Simulation summary

Compound	Symmetry	Functional	Result
La2Ni5Si3	Ibam	DFT (r2SCAN)	reflectivity (450 nm) 44 %; reflectivity (550 nm) 50 %; reflectivity (633 nm) 56 %; reflectivity (650 nm) 56 %
Mg₃PtIn₃Ge₂	P-62m	DFT (r2SCAN)	reflectivity (450 nm) 62 %; reflectivity (550 nm) 59 %; reflectivity (633 nm) 65 %; reflectivity (650 nm) 65 %
Mn₄GaSnC₂	P-6m2	DFT (r2SCAN)	average Bader charge of Mn 0.86 e; average Bader charge of Ga -0.30 e; average Bader charge of Sn -0.33 e; average Bader charge of C -1.41 e
Mg5WRh6	Immm	DFT (r2SCAN)	average Bader charge of Mg 1.59 e; average Bader charge of W 0.93 e; average Bader charge of Rh -1.48 e
Pr5Sn3	I4/mcm	DFT (r2SCAN)	ρλ along the worst axis 58.4 ×10⁻¹⁶ Ω m²; current spin polarization 10 %
TaNiP	P2₁/m	DFT (r2SCAN)	interband ε2 averaged over 800–2500 nm 39
Np₂AmO₆	P-3m1	r2SCAN+U	position of the reflectivity dip 420 nm; reflectance at the dip minimum 14 %
Ag2Te2O5	Ima2	r2SCAN+rVV10	electron effective mass along the a axis 0.38 m₀; electron effective mass along b 0.72 m₀; electron effective mass along c 2.3 m₀